Simulation summary

| Formula | Symmetry | Method | Result |
|---|---|---|---|
| Mg₈NiRh₃ | C2/m, #12 | SevenNet-l3i5 (machine-learned potential) | bulk modulus 69 GPa |
| LaZn₅P | P4/mmm, #123 | PBEsol | theoretical band gap 0.00 eV |
| TaMo₈ | I4/mmm, #139 | r2SCAN | lowest optical phonon at the zone centre (negative if imaginary) 126.8 cm⁻¹ |
| NbVMn₂ | Cmmm, #65 | PBEsol+DMFT | largest lasting moment of a d shell in the paramagnet 0.137 μB; largest instantaneous moment of a d shell 1.869 μB; mass enhancement of the quasiparticles 1.260 |